Calculated properties

revPBE+D3(BJ) run on SnSiO4 in I41/amd, (110) surface, 4.6 Å film (remark: doubtful: it includes the strain energy of another functional's geometry) finished: surface energy = 1.37 J/m²
GGA-PBE run on In4AlP4Sb in Cm, No. 8, (010) face, film thickness 8.4 Å finished: surface energy = 0.52 J/m²
SevenNet-0 (machine-learned potential) run on MgZn3O4 in Amm2, (010) surface, 7.9 Å film finished: surface energy = 2.42 J/m²
GGA-PBE run on PtPdSi2 in Pmc2_1, No. 26, (010) face, film thickness 18.2 Å finished: surface energy = 1.87 J/m²
GGA-PBEsol run on ZrPtSi2 in Pmn2_1, No. 31, (100) face, film thickness 6.1 Å finished: surface energy = 1.44 J/m²
DFT-LDA run on GeSc2SeTe3 in Imm2, No. 44, (100) face, film thickness 5.8 Å (remark: doubtful: it includes the strain energy of another functional's geometry) finished: surface energy = 0.27 J/m²
SevenNet-0 (machine-learned potential) run on L10 PtNi in P4/mmm, No. 123, (110) face, film thickness 7.6 Å finished: surface energy = 2.11 J/m²
PET-OMAD-S (machine-learned potential) run on zinc-blende ZnS in F-43m, (110) surface, 3.9 Å film finished: surface energy = 0.42 J/m²
PET-OMat-S (machine-learned potential) run on Cd2SSe in R-3m, (11-20) surface, 5.9 Å film finished: surface energy = 0.58 J/m²
PET-OMAD-S (machine-learned potential) run on Ru3Ir in Imm2, No. 44, (100) face, film thickness 5.4 Å finished: surface energy = 3.67 J/m²
GGA-PBE run on ZrTiSi2 in P21/m, (010) surface, 7.4 Å film finished: surface energy = 1.81 J/m²
GGA-PBEsol run on BaGa2As2 in P2_1/c, No. 14, (010) face, film thickness 19.7 Å finished: surface energy = 0.83 J/m²
RPBE run on simple cubic Ge, (001) face, film thickness 16.3 Å (remark: doubtful: it includes the strain energy of another functional's geometry) finished: surface energy = 0.30 J/m² [experiment: Ge (Fd-3m): surface energy = 1.06 J/m² ({111} implied)]
PET-OMat-S (machine-learned potential) run on MnFeTe2 in P-3m1, No. 164, (11-20) face, film thickness 4.1 Å finished: surface energy = 0.19 J/m²
SevenNet-l3i5 (machine-learned potential) run on HfZrN2 in C2/m, (010) surface, 7.9 Å film finished: surface energy = 1.96 J/m²
PET-MAD-S 1.6 (machine-learned potential) run on Pd2PtCo3O6 in C2/m, No. 12, (100) face, film thickness 12.7 Å finished: surface energy = 2.66 J/m²
r²SCAN run on Zn5S2Se2Te in Imm2, (100) surface, 4.0 Å film finished: surface energy = 0.34 J/m²
GGA-PBEsol run on Ti2NbN3 in I4/mmm, No. 139, (001) face, film thickness 12.9 Å (remark: doubtful: it includes the strain energy of another functional's geometry) finished: surface energy = 1.73 J/m²
GGA-PBEsol run on Al2CS in R-3m, No. 166, (11-20) face, film thickness 6.4 Å (remark: doubtful: it includes the strain energy of another functional's geometry) finished: surface energy = 1.65 J/m²
LDA (VWN) run on rock-salt InN, (001) face, film thickness 11.6 Å (remark: doubtful: it includes the strain energy of another functional's geometry) finished: surface energy = 1.10 J/m²
PET-OMat-S (machine-learned potential) run on TiRuO4 in Cmmm, No. 65, (010) face, film thickness 6.6 Å finished: surface energy = 0.45 J/m²
SevenNet-l3i5 (machine-learned potential) run on body-centered cubic Sr, (110) face, film thickness 6.6 Å finished: surface energy = 0.13 J/m²
RPBE run on epsilon-Ag3Sn in Pmmn, (100) surface, 4.9 Å film (remark: doubtful: it includes the strain energy of another functional's geometry) finished: surface energy = 0.43 J/m²
MACE-MPA-0+D3(BJ) (machine-learned potential) run on corundum-type In2O3 in R-3c, (0001) surface, 4.9 Å film finished: surface energy = 1.45 J/m²